{"formula": "monoclinic Ca4IrPt(001) slab", "sg": "C2/c", "case": "5.2-Å-thick slab", "xc": "DFT-r2SCAN", "work function Φ [eV]": 2.4}
{"formula": "orthorhombic Pd6CuAl2(100) slab", "sg": "Fmmm", "case": "4.0-Å-thick slab", "xc": "DFT-HSE06", "work function Φ [eV]": 5.1}
{"formula": "Ta3WRu2", "sg": "P4/mmm", "case": "(101) surface, 9.0 Å film", "xc": "DFT-r2SCAN", "work function Φ [eV]": 4.3}
{"formula": "hexagonal Rh3Pt(0001) slab", "sg": "P63/mmc", "case": "8.8-Å-thick slab", "xc": "DFT-HSE06", "work function Φ [eV]": 5.5}
{"formula": "MgAg2Cu", "case": "(110)-oriented film, ~11 Å thick, outermost Ag replaced by Au", "xc": "DFT-r2SCAN", "work function Φ [eV]": 4.3}
{"formula": "rhombohedral Y2PTe(11-20) slab", "sg": "R-3m", "case": "8.1-Å-thick slab", "xc": "r2SCAN+SOC", "work function Φ [eV]": 3.2}
{"formula": "monoclinic La5Ga2(100) slab", "sg": "C2/c", "case": "8.0-Å-thick slab", "xc": "DFT-HSE06", "work function Φ [eV]": 2.5}
{"formula": "monoclinic ordered Ge0.75Si0.25C(010) slab", "sg": "Cm", "case": "13.0-Å-thick slab", "xc": "DFT-PBEsol", "work function Φ [eV]": 4.8}
{"formula": "cubic Ir3Rh(111) slab", "sg": "Pm-3m", "case": "13.2-Å-thick slab", "xc": "DFT (LDA)", "work function Φ [eV]": 5.7}
{"formula": "Y5CuIn4", "sg": "P4/mmm", "case": "(110) surface, 9.9 Å film", "xc": "vdW-DF2", "work function Φ [eV]": 3.7}
{"formula": "hexagonal Mg3RhPt2In3(10-10) slab", "sg": "P-62m", "case": "20.0-Å-thick slab", "xc": "HSE12", "work function Φ [eV]": 4.1}
{"formula": "orthorhombic Mg3Y2Co2(100) slab", "sg": "Cmmm", "case": "9.3-Å-thick slab", "xc": "DFT-r2SCAN", "work function Φ [eV]": 3.3}